scalar-relativistic CCSD(T) run on isolated neutral Zn–Hg atom pair, lowest-energy state found, with respect to the isolated atoms (remark: not checked against measurements) finished: E_int at R = 2.4 Å = 0.618 eV, E_int at R = 2.6 Å = 0.286 eV, E_int at R = 2.8 Å = 0.126 eV